Computed values

- Sr-Pt-Ga compound Sr2PtGa3 (P-6m2), (10-10) face, terminated by Ga (out of PtGa), with a half-occupied layer of Ga and 2 Sr beneath and, on the other side, terminated by a half-occupied layer of Ga, with Pt (out of PtGa) and 2 Sr beneath: r2SCAN meta-GGA surface energy γ̄ (mean of top and bottom surfaces) 0.99 J/m2, average tensile surface stress (τ_11 + τ_22)/2 0.7 N/m
- cadmium zinc selenide (CdZnSe2) (I-42d), Se antisite on the Zn site: HSE06 hybrid DFT (remark: further charges may be stable) (+2/+1) charge transition level above the VBM 0.22 eV, (+2/+1) charge transition level below the CBM 1.68 eV, (+1/0) charge transition level above the VBM 0.53 eV, (+1/0) charge transition level below the CBM 1.37 eV, (0/-2) charge transition level above the VBM 1.84 eV, (0/-2) charge transition level below the CBM 0.06 eV